First-principles data

DFT (r2SCAN) predicts that ZrY₂N₃ (space group No. 12) has a surface energy of the lowest termination of the easiest face of 1.28 J/m² and a work function of the lowest termination of the easiest face of 1.68 eV. r2SCAN+rVV10 predicts that In₃Sc₁₀Te₃ (space group No. 189) has a surface energy of the lowest termination of the easiest face of 0.68 J/m² and a work function of the lowest termination of the easiest face of 3.37 eV. DFT (r2SCAN) gives AlFe₆Ge (space group No. 123) a surface energy of the lowest termination of the easiest face of 1.68 J/m² and a work function of the lowest termination of the easiest face of 4.22 eV. DFT (r2SCAN) predicts that TlPd₈Te₂ (space group No. 12) has a surface energy of the lowest termination of the easiest face of 0.55 J/m² and a work function of the lowest termination of the easiest face of 4.67 eV. DFT (r2SCAN) gives CaNi5 (space group P6/mmm) a surface energy of the lowest termination of the easiest face of 1.10 J/m². DFT (r2SCAN) predicts that Al₇Hf (space group No. 225) has a surface energy of the lowest termination of the easiest face of 0.93 J/m² and a work function of the lowest termination of the easiest face of 4.15 eV. DFT (r2SCAN) gives Co₇Fe (space group No. 187) a surface energy of the lowest termination of the easiest face of 2.21 J/m² and a work function of the lowest termination of the easiest face of 4.97 eV. DFT (r2SCAN) gives Al₃Ru₂Ni (space group No. 65) a surface energy of the lowest termination of the easiest face of 2.41 J/m². DFT (r2SCAN) gives Al₃CuSc₂ (space group No. 194) a surface energy of the lowest termination of the easiest face of 1.48 J/m². DFT (r2SCAN) gives Ga₃Zr₄Ge (space group No. 25) a surface energy of the lowest termination of the easiest face of 1.54 J/m² and a work function of the lowest termination of the easiest face of 4.24 eV. DFT (r2SCAN) gives NiMg₂Sc (space group No. 63) a surface energy of the lowest termination of the easiest face of 0.75 J/m² and a work function of the lowest termination of the easiest face of 3.46 eV. DFT (r2SCAN) gives PdZrSi (space group No. 62) a surface energy of the lowest termination of the easiest face of 1.84 J/m².